DFT results

Formula  Space group  Theory  Result
CuPdCl6  C2/m  HSE  calculated least direct gap 1.28 eV
K3Ac2BiSe6  C2/m  HSE  calculated least direct gap 3.63 eV; calculated band gap with spin-orbit coupling 2.76 eV; calculated least direct gap with spin-orbit coupling 2.81 eV
Tl2PtBr2Cl4  I4/mmm  HSE  calculated least direct gap 2.23 eV; calculated band gap with spin-orbit coupling 2.07 eV; calculated least direct gap with spin-orbit coupling 2.23 eV
RbCdAlF6  Imma  HSE  calculated least direct gap 6.75 eV; calculated band gap with spin-orbit coupling 6.75 eV